Q: What does DFT (PBEsol) give for the (100) surface of epsilon-Ag3Sn (space group Pmmn) (9.5-Å-thick slab)?
A: The work function Φ is 4.5 eV.

Q: What does WC give for ordered GeSe0.5Te0.5 (space group Cm) (remark: doubtful: it includes the strain energy of another functional's geometry)?
A: The ΔEf is -0.2 eV per atom.

Task: estimate the HSE06 hybrid DFT result for AsCl3Sr3 (space group Pm-3m).
Answer: calculated max. energy gap near EF 2.358 eV and calculated gap between the highest occupied and lowest unoccupied levels 2.358 eV

Q: What does DFT-LDA give for the (10-10) surface of alpha-AgGaO2 (space group R-3m) (5.2 Å film) (remark: doubtful: it includes the strain energy of another functional's geometry)?
A: The surface energy is 1.6 J m⁻².

Task: estimate the DFT (PBEsol) result for a neutral Li interstitial in CuIn2O4 (space group I41/amd) (28-atom cell).
Answer: displacement d_max of the most displaced host atom 0.554 Å

Q: What does HSE03 give for a substitutional indium impurity at the zinc site in ordered Mg0.6Zn0.4O (space group I4/mmm) (x_In = 25%) (remark: doubtful)?
A: The calculated max. energy gap near EF is 1.422 eV, the cell spin magnetic moment is 0.111 μ_B and the maximum atom-resolved spin moment is 0.026 μ_B.

Q: What does DFT (PBEsol) give for a thin film exposing the (111) face of nickel (Ni) (t ≈ 14 Å, outermost Ni atoms replaced with Ru)?
A: The N(E) within ~0.2 eV of EF is 1.522 states/eV per atom, the spin polarisation near the Fermi level is -36.35 % and the maximum atom-resolved spin moment is 0.608 μ_B.

Task: estimate the PBE+D3 result for the (100) surface of monoclinic AlGaO3 (space group C2/m) (5.8-Å-thick slab) (remark: doubtful: it includes the strain energy of another functional's geometry).
Answer: surface energy 0.9 J m⁻²

Q: What does DFT-LDA give for the (11-20) surface of ordered Sc0.5Al0.5N (space group P3m1) (10.0-Å-thick slab) (remark: doubtful: it includes the strain energy of another functional's geometry)?
A: The surface energy is 1.7 J m⁻².

Q: What does r2SCAN meta-GGA give for a neutral silicon vacancy defect in hafnium silicon selenide (HfSiSe) (space group P4/nmm) (24-atom simulation cell)?
A: The calculated gap between the highest occupied and lowest unoccupied levels is 0.000 eV.

Q: What does PBE+D3(BJ) give for a sheet of SnSSe (space group Cm) (2 layers) (remark: doubtful)?
A: The E_vac − E_VBM is 6.2 eV.

Q: What does r2SCAN meta-GGA give for NaY2ScS4 (space group C2/m) (remark: doubtful: it includes the strain energy of another functional's geometry)?
A: The ΔEf is -2.2 eV per atom.

Q: What does PBE+D3(BJ) give for a 2D sheet of BiSbSe3?
A: The hole effective mass (harmonic mean over directions) is 1.428 m₀.

Task: estimate the r²SCAN+D3(BJ) result for a 2D sheet of SeTeW (space group Pm) (1L).
Answer: E_vac − E_VBM 5.0 eV

Q: What does DFT (PBEsol) give for Mo3Ni (space group Pm-3m)?
A: The N(E) within ~0.2 eV of EF is 0.812 states/eV per atom.

Q: What does r²SCAN+rVV10 give for the (11-20) surface of PdSeTe (space group P3m1) (5.9-Å-thick slab) (remark: doubtful: it includes the strain energy of another functional's geometry)?
A: The surface energy is 0.8 J m⁻².

Task: estimate the rev-vdW-DF2 result for MoSeTe (space group P-6m2) (under -2.4% of biaxial strain in the (0001) plane).
Answer: cell parameter a 3.334 Å and unit-cell edge length c 13.71 Å

Task: estimate the r2SCAN meta-GGA result for a neutral Pd-on-Ni antisite in PdNiSi2 (space group Pmn21) (32-atom cell, from the pure elements).
Answer: energy of formation -0.2 eV

Q: What does MACE-MPA-0 (machine-learned potential) give for MoNb (space group P2/m)?
A: The volume is 17 Å^3/atom.

Q: What does rev-vdW-DF2 give for a 2D sheet of GaInSSe (space group P6_3mc) (1L)?
A: The ΔEf is -0.5 eV per atom.

Q: What does DFT (PBE) give for a thin film exposing the (001) face of CuNi3Pt2 (~12 Å thick ({101} of the parent tetragonal lattice), outermost Ni replaced by Co)?
A: The work function Φ is 5.2 eV.

Q: What does DFT-LDA give for ZnCd4S4Se (space group Cm) (remark: doubtful: it includes the strain energy of another functional's geometry)?
A: The ΔEf is -0.7 eV per atom.

Task: estimate the PET-OMat-S (machine-learned potential) result for a substitutional lead impurity at the aluminum site in B2 nickel monoaluminide (space group Pm-3m) (substituted fraction x = 1/16).
Answer: substitution energy 3.1 eV

Q: What does r²SCAN+rVV10 give for a neutral Ti vacancy (site 1 of 2) in La2Ti2SiO9 (space group C2/m) (28-atom cell)?
A: The cell spin magnetic moment is 4.001 μ_B and the maximum atom-resolved spin moment is 0.618 μ_B.